r2SCAN+rVV10 predicts that a substrate-free Hf₀.₅Zr₀.₅O₂ film with a thickness of 8 cation layers, cut parallel to the (111) plane of the polar Pca21 crystal (polarization along c, alternating Hf and Zr planes, 4 O per 45 Å² cell on each surface replaced by 2 F each) (remark: not checked against measurements) has a mean bond length of F bound to 1 cation (at the polarization's positive face) of 1.89 Å, a mean Bader charge of F bound to 1 cation (at the polarization's positive face) of -0.65 e, a mean bond length of F bound to 2 cations (at the polarization's positive face) of 2.16 Å, a mean Bader charge of F bound to 2 cations (at the polarization's positive face) of -0.75 e, a mean bond length of F bound to 3 cations (at the polarization's positive face) of 2.26 Å and a mean Bader charge of F bound to 3 cations (at the polarization's positive face) of -0.78 e.
r2SCAN+rVV10 gives an unsupported (111) nanosheet comprising 5 cationic layers of orthorhombic Pbcn-HfO₂ (indices based on a 4.9 × 5.7 × 5.2 Å unit cell, F substituted for 2 O per 48 Å² on each face, 2 F per O removed) (remark: not checked against measurements) a mean bond length of F bound to 1 cation (at the surface) of 1.90 Å, a mean Bader charge of F bound to 1 cation (at the surface) of -0.68 e, a mean bond length of F bound to 2 cations (at the surface) of 2.10 Å, a mean Bader charge of F bound to 2 cations (at the surface) of -0.75 e, a mean bond length of O bound to 2 cations (at the surface) of 1.96 Å and a mean Bader charge of O bound to 2 cations (at the surface) of -1.24 e.